DFT (PBEsol) run on Hf2N2O in I4/mmm, neutral N interstitial, 25-atom cell finished: total magnetic moment per cell = 1 μB, highest spin moment of any atom = 0.370 μB